Simulation summary

* Tl3VO4 (Imm2): HSE06 theoretical least direct gap 3.58 eV, theoretical band gap with spin-orbit coupling 3.22 eV
* YMnSi₂ (Cmcm), (010) surface plane: r2SCAN+rVV10 surface energy 1.5 J/m2
* Rh7WSe36Cl24 (P1): r2SCAN+rVV10 (remark: the magnetic order is undecided) net magnetic moment 0.0 μB/atom
* Cd₄BeSe₅ (I-4): an optimally tuned hybrid (PBE-based) tuned share of exact exchange at short range 33.7 %, spread of the Wannier function that it's tuned on 2.90 Å²
* MgHf₃N₄ (Pm-3m), (100) surface plane: r2SCAN (remark: on the MgHfN2 side of (100), next to Hf and N) barrier to splitting adsorbed H2 in r2SCAN 0.46 eV, barrier to splitting gaseous H2 in r2SCAN 0.328 eV, energy of H2's fragments side by side in r2SCAN -0.04 eV, transition-state energy for splitting H2 in r2SCAN 0.33 eV
* Ca23MnHf4O32 (Cmmm): r2SCAN0 volume 14 Å³/atom
* Fe₃₁Ga (Fm-3m): r2SCAN shear modulus 61 GPa, Young's modulus 164 GPa
* CaNi₂Zn₃ (P6/mmm), (10-10) surface plane, treated as non-magnetic: r2SCAN surface energy 1.3 J/m2
* VAu4 (I4/m), double counting: fixed, kelvin: 600: r2SCAN+DMFT at 600 K with a fixed double counting magnetic ions' share of the states at the poorer edge of the gap by DMFT, taken as 0 if there is no gap or a wide band sets it 0.00 %
* TaBO₄ (I4₁/amd): r2SCAN+rVV10 net magnetic moment 0.0 μB/atom
* ZrNb₅C₄ (C2/m): LDA theoretical band gap 0.0 eV
* wurtzite-derived BeSiN₂: r2SCAN+rVV10 net magnetic moment 0.0 μB/atom
* In₅As₃S₃ (Pmm2): r2SCAN+rVV10 density 4.83 g/cm³, energy above competing phases 55 meV/atom, cohesive energy 3.37 eV/atom
* BaBe₂N₂ (I4/mcm): r2SCAN volume 13 Å³/atom
* phenacite-type Ge₃N₄: r2SCAN formation energy -0.1 eV/atom; vs observed: Ge3N4 (phase not stated): formation enthalpy = -65.3 kJ/mol (298 K)
* Cd3O2S (Cmc21): HSE06 formation energy -0.9 eV/atom
* Na3PtIn3O8 (R-3m): G0W0 with spin-orbit coupling theoretical band gap 3.8 eV
* NdPd2Ge (Pnma), (101) surface: RPBE (remark: on (101), S next to Nd and Pd, H to Ge) energy of H2S's fragments side by side in RPBE -1.38 eV
* Hf₂ZrC₂ (C2/m), (010) surface plane: r2SCAN work function 3.3 eV
* ordered KTe₀.₅S₁.₅ (Pnma), (011) surface plane: HSE06, as a correction to r2SCAN+rVV10 (remark: about 1.2 eV less on a face of like energy) ionisation energy by HSE06 at the most stable face 5.79 eV, electron affinity by HSE06 2.74 eV
* VFeAs2 (Pmc21), interstitial H: r2SCAN binding energy of one added H atom -0.86 eV, volume that one added H atom takes up 0.3 Å³, change of the cell's net moment with one H atom added 0.10 μB, net moment lost on adding one H atom -0.10 μB
* α-GeS, Tl at the Ge position (Tl(Ge)): the study of a defect (r2SCAN+rVV10, against HSE06's band edges) defect's formation energy in mid-gap, under the growth that favours it 0.31 eV
* Ba3Ge2Se7 (P21/c): HSE06 theoretical least direct gap 2.68 eV, theoretical band gap with spin-orbit coupling 2.53 eV
* TaSe₃ (P2₁/m): r2SCAN+rVV10 barrier to sliding 5.29 meV/Å², barrier to sliding, at the harder gap if there are two 5.29 meV/Å²